Simulation summary

We ran r²SCAN + Boltzmann transport with a constant mean free path on A15 V₃Sb (No. 223) (r2SCAN structure) (remark: this method missed its lab check; the bands' parts of the mean Hall coefficient nearly cancel, so unequal scattering could change even its sign) and found that its ordinary low-field Hall coefficient R_H at 295 K (negative for electrons) is 7.14 ×10⁻¹⁰ m³/C.
When nitrogen substituting for oxygen in amorphous indium gallium zinc oxide (In:Ga:Zn = 1:2:1) (at an O site originally bonded to Ga at 1.84 Å, Ga at 1.87 Å, Zn at 2.33 Å) is calculated with HSE06 (relaxed in HSE06) (remark: a learned potential made the glass; not checked against measurements, and a related check on crystals missed; one site in one model), the ΔE_rxn of O vacancy filling (½N₂ reference, charge 0 → -1, E_F = E_C, negative when favored) is 0.36 eV and the ΔE_rxn of O vacancy filling (½N₂ reference, charge +2 → -1, E_F = E_C, negative when favored) is 0.17 eV.